Simulation summary

We ran HSE06 ΔSCF on r2SCAN+rVV10 geometries on a C atom (bonded to H and 3 F) of intact adsorbed CHF3 on fluorinated monoclinic HfO2(-111), with 18.3 F per nm² (coverage 0.76 per nm²) (remark: not checked against measurements; the surface is metastable, as it has a lower form) and found that its ΔEb(C 1s) relative to the C site with bonds to H and 3 F in an isolated CHF3 molecule is -0.24 eV.